BaPd4Ag2 [I4/mmm] by DFT-r2SCAN → interband ε2 (0.5 eV) 39, interband ε2 (0.75 eV) 37, interband ε2 (1 eV) 27, interband ε2 (1.25 eV) 22, interband ε2 (1.5 eV) 17, interband ε2 (2 eV) 13
Rh5BeGa4 [P4/mmm] by DFT-r2SCAN → interband ε2 (0.5 eV) 20, interband ε2 (0.75 eV) 15, interband ε2 (1 eV) 19, interband ε2 (1.25 eV) 21, interband ε2 (1.5 eV) 20, interband ε2 (2 eV) 16
PrSbTe [P4/nmm] by r²SCAN+rVV10 → interband ε2 (3 eV) 11, interband ε2 (5 eV) 13
Ag6InGa12 [R-3m] by DFT-r2SCAN → interband ε2 (3 eV) 8.1, interband ε2 (5 eV) 2.8
Mg3Si2 [C2/c] by DFT-r2SCAN → interband ε2 (0.5 eV) 21, interband ε2 (0.75 eV) 21, interband ε2 (1 eV) 18, interband ε2 (1.25 eV) 15, interband ε2 (1.5 eV) 17, interband ε2 (2 eV) 38
Pa3B2C4 [Immm] by DFT-r2SCAN → interband ε2 (3 eV) 13, interband ε2 (5 eV) 8.0
quaternary Heusler VCoRuSi by DFT-r2SCAN → interband ε2 (0.5 eV) 25, interband ε2 (0.75 eV) 25, interband ε2 (1 eV) 29, interband ε2 (1.25 eV) 19, interband ε2 (1.5 eV) 12, interband ε2 (2 eV) 12
Mg2Hf3Pt3 [P63/mcm] by DFT-r2SCAN → interband ε2 (3 eV) 9.1, interband ε2 (5 eV) 10
Ag3TeS [R-3] by DFT-r2SCAN → interband ε2 (0.5 eV) 46, interband ε2 (0.75 eV) 23, interband ε2 (1 eV) 15, interband ε2 (1.25 eV) 7.9, interband ε2 (1.5 eV) 3.3, interband ε2 (2 eV) 4.6
Sr5CaZn4 [P4/mmm] by DFT-r2SCAN → interband ε2 (3 eV) 3.2, interband ε2 (5 eV) 3.9
VPtGa [Cmmm] by DFT-r2SCAN → interband ε2 (3 eV) 18, interband ε2 (5 eV) 9.6
BaZr2N3 [Immm] by DFT-r2SCAN → interband ε2 (0.5 eV) 3.2, interband ε2 (0.75 eV) 3.1, interband ε2 (1 eV) 5.8, interband ε2 (1.25 eV) 7.0, interband ε2 (1.5 eV) 7.8, interband ε2 (2 eV) 4.0
CrNi2Pt [I-4m2] by DFT-r2SCAN → interband ε2 (0.5 eV) 147, interband ε2 (0.75 eV) 80, interband ε2 (1 eV) 45, interband ε2 (1.25 eV) 39, interband ε2 (1.5 eV) 35, interband ε2 (2 eV) 29
Sc5Pd4Ge6 [Immm] by DFT-r2SCAN → interband ε2 (3 eV) 16, interband ε2 (5 eV) 9.0
HfIr3 [Pm-3m] by DFT-r2SCAN → interband ε2 (3 eV) 24, interband ε2 (5 eV) 16
BaSr2CaAu [P4/mmm] by DFT-r2SCAN → interband ε2 (3 eV) 4.3, interband ε2 (5 eV) 2.4
ZnSc6S5 [C2/m] by DFT-r2SCAN → interband ε2 (3 eV) 4.7, interband ε2 (5 eV) 5.9
BaPd2Zn3 [Cmcm] by DFT-r2SCAN → interband ε2 (3 eV) 8.2, interband ε2 (5 eV) 4.7
BaRhIn4 [Pmma] by DFT-r2SCAN → interband ε2 (3 eV) 12, interband ε2 (5 eV) 6.0
Au5Zn3In [P63/mcm] by DFT-r2SCAN → interband ε2 (0.5 eV) 112, interband ε2 (0.75 eV) 82, interband ε2 (1 eV) 60, interband ε2 (1.25 eV) 38, interband ε2 (1.5 eV) 19, interband ε2 (2 eV) 15
Ba2RuAuN [P4/mmm] by r²SCAN+rVV10 → interband ε2 (0.5 eV) 0.50, interband ε2 (0.75 eV) 9.0, interband ε2 (1 eV) 21, interband ε2 (1.25 eV) 19, interband ε2 (1.5 eV) 16, interband ε2 (2 eV) 9.7
YPt6Al [P4/mmm] by DFT-r2SCAN → interband ε2 (3 eV) 16, interband ε2 (5 eV) 9.1
MgRh2Zn2 [C2/m] by DFT-r2SCAN → interband ε2 (0.5 eV) 53, interband ε2 (0.75 eV) 51, interband ε2 (1 eV) 41, interband ε2 (1.25 eV) 30, interband ε2 (1.5 eV) 23, interband ε2 (2 eV) 17
YMg4Pt [Pmma] by DFT-r2SCAN → interband ε2 (0.5 eV) 79, interband ε2 (0.75 eV) 51, interband ε2 (1 eV) 39, interband ε2 (1.25 eV) 33, interband ε2 (1.5 eV) 29, interband ε2 (2 eV) 16
Sc4OsCu2Ga [R-3m] by DFT-r2SCAN → interband ε2 (3 eV) 12, interband ε2 (5 eV) 10
Y6ScSe8 [Fm-3m] by r²SCAN+rVV10 → interband ε2 (3 eV) 0.74, interband ε2 (5 eV) 6.7
TaNiB2 [Pnma] by DFT-r2SCAN → interband ε2 (0.5 eV) 58, interband ε2 (0.75 eV) 58, interband ε2 (1 eV) 37, interband ε2 (1.25 eV) 31, interband ε2 (1.5 eV) 24, interband ε2 (2 eV) 21
ScZrIrPd [F-43m] by DFT-r2SCAN → interband ε2 (3 eV) 7.3, interband ε2 (5 eV) 13
Y6Ge2PTe3 [C2/m] by r²SCAN+rVV10 → interband ε2 (3 eV) 8.4, interband ε2 (5 eV) 10
Hf2Ni2Sb [P4/mbm] by DFT-r2SCAN → interband ε2 (3 eV) 17, interband ε2 (5 eV) 9.3
Au4Zn2Sn3 [C2/m] by DFT-r2SCAN → interband ε2 (3 eV) 10, interband ε2 (5 eV) 4.1
Ca2PdAuP2 [P-6m2] by DFT-r2SCAN → interband ε2 (3 eV) 8.3, interband ε2 (5 eV) 8.2